Computed values

r²SCAN+rVV10 predicts that Cs3CeY2Se6 (C2/m) has a convex hull distance ΔE_hull of 3 meV per atom, an atomization energy per atom of 4.67 eV per atom and a density of 5.00 g/cm3. DFT (r2SCAN) gives Zr2RhAl3 (R-3m) a plasma frequency of 3.59 eV, a Fermi velocity vF (rms) of 3.49 ×10⁵ m/s, a ρ·λ of 14.6 ×10⁻¹⁶ Ω m², a plasma frequency along the direction where it is lowest of 3.19 eV, a maximum plasma frequency of 4.28 eV and a resistivity scaling figure of merit ρλ for the best axis of 10.7 ×10⁻¹⁶ Ω m². hybrid DFT (HSE06) predicts that NaClF4 (I-4m2) has a computed direct band gap of 5.64 eV and a computed Eg (with SOC) of 5.59 eV. DFT (r2SCAN) predicts that La2Fe2Al (Cmmm) has a La-site Vzz of -10.8 ×10²¹ V/m², a (Vxx − Vyy)/Vzz at the La site of 0.24, an absolute value of eQV_zz/h at the lanthanum nucleus of 53.8 MHz, a highest ν_NQR(La) of 11.5 MHz, a Fe-site Vzz of 3.92 ×10²¹ V/m² and a (Vxx − Vyy)/Vzz at the Fe site of 0.69. r²SCAN+rVV10 shifted to the HSE06 gap predicts that C4H13GaN2 (P-1) has a n(0) of 1.59, a clamped-ion dielectric permittivity ε(∞) of 2.54, an index of refraction at 589 nm of 1.61, a Δn (long-wavelength limit) of 0.041, a birefringence at 589 nm of 0.046 and an Abbe no. of 51. r²SCAN+rVV10 gives CsNaPH (P3m1) a mh* (ab plane) of 1.7 m_0 and a c-axis hole effective mass of 5.9 m_0. DFT (r2SCAN) gives Ag8Ga6Sn (R-3) an interband imaginary permittivity ε″ at 3 eV of 7.4 and an interband imaginary permittivity ε″ at 5 eV of 3.5. DFT (r2SCAN) predicts that CaSbF6 (R-3) has a mh* (ab plane) of 23 m_0 and a c-axis hole effective mass of 13 m_0. DFT (r2SCAN) gives Y6Pd2N (P21/c) a plasma frequency of 1.67 eV, a Fermi velocity vF (rms) of 1.65 ×10⁵ m/s, a ρ·λ of 32.0 ×10⁻¹⁶ Ω m², a plasma frequency along the direction where it is lowest of 1.57 eV, a maximum plasma frequency of 1.75 eV and a resistivity scaling figure of merit ρλ for the best axis of 30.0 ×10⁻¹⁶ Ω m². DFT (r2SCAN) gives Ta2VIr (Fm-3m) a computed band-gap energy of 0.00 eV. DFT (r2SCAN) predicts that Y5Rh (C2/m) has an elastic constant C11 of 88.7 GPa, an elastic constant C12 of 29.5 GPa, an elastic constant C13 of 22.1 GPa, an elastic constant C22 of 111 GPa, an elastic constant C23 of 32.6 GPa and an elastic constant C33 of 72.2 GPa. r²SCAN+rVV10 predicts that RhOF (Pmmn) has a mean Rh Bader volume of 11.9 Å3, a mean O Bader volume of 9.9 Å3 and a mean F Bader volume of 12.2 Å3. DFT (r2SCAN) predicts that YPdSn (Pnma) has a mean Y Bader volume of 16.2 Å3, a mean Pd Bader volume of 24.4 Å3 and a mean Sn Bader volume of 25.5 Å3. DFT (r2SCAN) gives EuCoAs2 (Cmcm) an average net Bader charge per Eu atom of 1.40 e, an average net Bader charge per Co atom of -0.04 e and an average net Bader charge per As atom of -0.68 e. r²SCAN+rVV10 predicts that Sn5TeSe5 (C2/m) has an elastic constant C44 of 6.4 GPa, an elastic constant C55 of 28.6 GPa, an elastic constant C66 of 10.0 GPa, an elastic constant C15 of -9.4 GPa, an elastic constant C25 of -0.9 GPa and an elastic constant C35 of 19.0 GPa. DFT (r2SCAN) predicts that KZn2(BO3)Br2 (R32) has a ∂Eg/∂p of 61.4 meV/GPa, a computed slope of Eg versus the natural logarithm of volume of -1.80 eV, a computed hydrostatic deformation potential of the lowest direct gap (dE/d ln V) of -1.81 eV and a K of 29.3 GPa. DFT (r2SCAN) predicts that SrBi2TiO6 (R3) has a VB1–VB2 splitting of 0.38 eV. r²SCAN+rVV10 gives Rb2IrBr2Cl4 (I4/mmm) a 5d-projected local density of states at the Fermi level per eV per iridium atom of 2.87, a 4p-projected local density of states at the Fermi level per eV per bromine atom of 0.46 and a 3p-projected local density of states at the Fermi level per eV per chlorine atom of 0.32. r²SCAN+rVV10 predicts that C18H20N2NiO4 (P-1) has an a-axis hole effective mass of 1.7 m_0. r²SCAN+rVV10 predicts that Cs6Au2Br3Cl (C2/m) has an electron effective mass m* of 0.65 m_0. DFT (r2SCAN) predicts that Na4MgSi2Se6 (C2) has a mean Na Bader volume of 9.8 Å3, a mean Mg Bader volume of 6.5 Å3, a mean Si Bader volume of 10.7 Å3 and a mean Se Bader volume of 39.9 Å3. DFT (r2SCAN) gives GaZr3N2 (P63/mmc) a plasma frequency of 2.95 eV, a Fermi velocity vF (rms) of 3.23 ×10⁵ m/s, a ρ·λ of 19.7 ×10⁻¹⁶ Ω m², a plasma frequency along the direction where it is lowest of 2.82 eV, a maximum plasma frequency of 3.02 eV and a resistivity scaling figure of merit ρλ for the best axis of 18.5 ×10⁻¹⁶ Ω m². r²SCAN+rVV10 predicts that RbCuMnTe2 (I-4m2) has a mean atomic volume of 28.0 Å³/atom. r²SCAN+U gives Mg3FeO4 (P21/m) an average net Bader charge per Mg atom of 1.74 e, an average net Bader charge per Fe atom of 1.40 e and an average net Bader charge per O atom of -1.66 e. hybrid DFT (HSE06) gives Ra2SeS (R-3m) a computed band-gap energy of 3.12 eV. DFT (r2SCAN) predicts that Sr6CuAg2 (C2/m) has a lightness in the CIE L*a*b* color space of 87, a CIELAB a* of -2, a b* of 16 and a C* value in CIELAB color space of 16. r²SCAN+rVV10 predicts that La6SbP2Se3 (C2/m) has an unscreened Drude plasma energy of 3.31 eV, a minimum principal-axis bare plasma energy ħω_p,min of 2.87 eV, an energy of the lowest-lying plasmon of 1.45 eV, an optical transparency window width ΔE above the plasmon of 0.24 eV, a solar absorptivity of the opaque material of 60 % and a luminous transmittance of a 10 nm thick film of 63 %. r²SCAN+rVV10 predicts that K3La2CeS6 (C2/m) has a convex hull distance ΔE_hull of 0.0 meV per atom, an atomization energy per atom of 5.02 eV per atom and a density of 3.54 g/cm3. DFT (r2SCAN) predicts that V5W2Mo (I4/mmm) has a formation enthalpy of -0.07 eV per atom. r²SCAN+rVV10 gives C19H15FO2 (P-1) an electron density-of-states effective mass of 14 m_0, an effective density of states for electrons at room temperature of 1.3e+21 cm^-3, an energy separation to the next conduction band of 0.05 eV, an effective mass (holes) of 23 m_0, a density of states effective mass of holes of 11 m_0 and a valence band effective density of states Nv at room temperature of 8.8e+20 cm^-3. r²SCAN+U shifted to the HSE06 gap predicts that CoV5O12 (P1) has a computed onset energy in excess of the band gap Eg of 0.14 eV, a lowest photon energy with direct absorption coefficient α_dir ≥ 10 μm⁻¹ of 1.12 eV, a direct absorption coefficient at 589 nm of 15 per μm and a limiting efficiency of a 0.5-micrometre-thick solar cell based on the direct absorption spectrum of 25.0 %. DFT (r2SCAN) gives Mg2Pd5GeSi2 (P4/mbm) an optical dielectric constant (real part, 633 nm) of -8.5 and a dielectric loss factor ε″ at 633 nm wavelength of 13.